DFT results

Li4IClBr2 (space group I-4, No. 82) by DFT-LDA => average electron effective mass 0.43 mₑ
ZrRuAl2 (space group F-43m, No. 216) by GLLB-SC => average electron effective mass 1.36 mₑ
Ga5P4Sb (space group I-4m2) by DFT (PBEsol) => average electron effective mass 0.13 mₑ
RbAuH3 (space group I4/mmm, No. 139) by BLYP => average electron effective mass 0.49 mₑ